Calculated properties

bixbyite indium oxide, nitrogen-on-oxygen substitution (N(O)), net spin 0 μB at charge +1 and 1 μB at charge 0 by DFT (r2SCAN) (remark: one charge is never the lowest (negative U); one vibration describes it poorly; such values missed their lab check) => effective phonon energy ħΩ in charge state +1, along the +1/0 configuration coordinate 52 meV, effective phonon energy ħΩ in charge state 0, along the +1/0 configuration coordinate 35 meV
InGaZnO4 (P2/m), Al on Ga's site next to interstitial F, with its cations ordered, net spin 1 μB at charge 0 and 0 μB at charge -1 by DFT (r2SCAN) (remark: such values missed their lab check) => effective phonon energy ħΩ in charge state 0, along the 0/-1 configuration coordinate 23 meV, reorganization energy in charge state -1, from the optimized geometry of charge state 0 0.48 eV, mean number of phonons emitted (Huang–Rhys factor) on relaxing in charge state -1 from the charge 0 geometry 12, effective phonon energy ħΩ in charge state -1, along the 0/-1 configuration coordinate 27 meV, PL band width W(0 K) for electron capture by the 0 state 0.37 eV